First-principles data

Q: What does r2SCAN+rVV10 give for a free-standing (010) film of 6 cation layers cut from polar orthorhombic (Pca21) HfO2 (polar axis c, at -3% biaxial strain, bare) (remark: not checked against measurements)?
A: The spacing between cation layers 1 and 2 (counted from the surface, mean of both faces) is 2.635 Å, the spacing between cation layers 2 and 3 (counted from the surface, mean of both faces) is 2.732 Å and the spacing between cation layers 3 and 4 (counted from the surface, mean of both faces) is 2.395 Å.